{"formula": "Ag3TeSe3Br", "sg": "No. 160", "case": "As-on-Se substitution, on 1 of 12 sublattice sites", "xc": "DFT-PBEsol", "remark": "doubtful: the moment doesn't fit the electron count, so bands are partly filled on this k-mesh", "net spin moment of the cell [μB]": 0.751, "largest spin moment on one atom [μB]": 0.208}
{"formula": "L10 PtMn", "case": "Sn-on-Pt substitution, on 1 of 16 sublattice sites", "xc": "HSE12s", "net spin moment of the cell [μB]": 0.000}